DFT results

monoclinic Ti3AlCrN5 (space group Cm)
functional: PET-OMat-S (machine-learned potential)
compression modulus: 242 GPa

ZrSiC2 (space group R3m), (11-20) surface, 9.9 Å film
functional: HSE06@PBE
ionization potential: 4.0 eV

WMoTe4 (space group P21/m), neutral Te vacancy (site 2 of 4), 24-atom cell
functional: PBE+D3(BJ)
D(E) averaged from about 0.4 eV below to about 0.4 eV above EF: 0.390 states/eV per atom

cubic MnGe (001) surface (space group P213), 7.1 Å thick film
functional: DFT (r2SCAN)
D(E) averaged from about 0.2 eV below to about 0.2 eV above EF: 0.590 states/eV per atom
DOS spin polarization near EF: -34.21 %
largest single-site spin moment (m_max): 3.577 Bohr magnetons

rhombohedral Ni3In2S2 (space group R-3m), Al(In) defect (6-fold site), 1 in every 8 substituted
functional: MACE-MPA-0 (machine-learned potential)
substitution energy: -0.1 eV

Cd3HgSeTe3 (space group R3m)
functional: PET-MAD-S 1.6 (machine-learned potential)
volume per atom: 34 Å³ per atom

tetragonal Sc3InN4 (space group I4/mmm), Ge(In) defect, 1 in every 4 substituted
functional: PET-OMat-S (machine-learned potential)
substitution energy: 0.6 eV

orthorhombic FeTe2
functional: DFT (PBE)
lattice constant a: 5.257 Å
lattice parameter b: 6.254 Å
length of lattice vector c: 3.891 Å
experiment: a = 5.26 Å (ε, oP6, on the paper's own axes)

cubic Hf3TiN4 (space group Pm-3m)
functional: DFT-LDA
D(E) averaged from about 0.4 eV below to about 0.4 eV above EF: 0.357 states/eV per atom

monoclinic Ag4Pb2HfSnSe8 (space group C2)
functional: SevenNet-l3i5 (machine-learned potential)
volume per atom: 31 Å³ per atom

MnP-type PtSi (001) surface, 9.0 Å thick film
functional: DFT (PBE)
average nearest-neighbor distance ⟨dNN⟩: 2.414 Å
film thickness (nucleus to nucleus): 7.991 Å
minimum distance between any two atoms: 2.386 Å

triclinic CsKTl2O2 (space group P-1)
functional: DFT (PBEsol)
volume per atom: 26 Å³ per atom

triclinic MgMn4O6 (space group P-1)
functional: DFT (PBEsol)
largest single-site spin moment (m_max): 3.601 Bohr magnetons

monoclinic Al6SbP2As3 (space group Cm)
functional: DFT (PBE)
remark: doubtful
directionally averaged hole effective mass (harmonic mean): 0.273 m₀

cubic Li3As (111) surface (space group Pm-3m), 11.4 Å thick film
functional: RPBE
work function Φ: 3.7 eV

Na2SO4 (V), neutral O(i) defect, pure-element reservoirs, 28-atom supercell
functional: DFT (PBE)
formation energy E_f: 2.2 eV